Simulation summary

r²SCAN run on In2O3 (Pbcn), (010) surface, ending in O over 2 O finished: surface energy = 1.59 J/m²
r²SCAN run on Y4Si2O7S3 (I41/amd), (001) surface, ending in half a plane of S over 4 O finished: surface energy = 0.81 J/m²
r²SCAN run on Fe₃Al₂Si₄(001) surface (No. 63), half a plane of FeSi₂ termination above Fe finished: surface energy = 2.31 J/m²
r²SCAN+rVV10 run on C₂₄H₂₈B₂CaN₁₆O₂(011) surface (No. 2), H (out of C₂H₂N) termination above CHN (out of C₃H₃N), half a plane of C₂N₂, C₂H₂ (out of C₃H₃N), H, H, C₂H₂, C₂HN (out of C₂H₂N) and N finished: surface energy = 0.26 J/m²
r²SCAN run on Ba₂Sr₆Ca₃(011̄2) surface (No. 166), Ca termination above Sr finished: surface energy = 0.40 J/m²
r²SCAN+rVV10 run on Sr₂ScAlSe₅(010) surface (No. 36), half a plane of Se termination above Se finished: surface energy = 0.58 J/m²
r²SCAN run on Th₃N₄(0001) surface (No. 166), N termination above Th finished: surface energy = 1.10 J/m²
r²SCAN run on Ag₂S₂O₇(010) surface (No. 2), O termination above O finished: surface energy = 0.30 J/m²
r²SCAN run on La₅Ru₂Sn(001) surface (No. 140), half a plane of Sn termination above 2 La finished: surface energy = 0.77 J/m²
r²SCAN+rVV10 run on Ti₂Te₃(101̄) surface (No. 11), Te termination above Te and TiTe finished: surface energy = 0.30 J/m²
r²SCAN run on Y₅Ge₄(100) surface (No. 64), Ge termination above 2 Y finished: surface energy = 1.10 J/m²
r²SCAN run on ordered Ga₀.₇₅Al₀.₂₅P(102) surface (No. 121), Ga₃AlP₄ termination above Ga₃AlP₄ finished: surface energy = 0.95 J/m²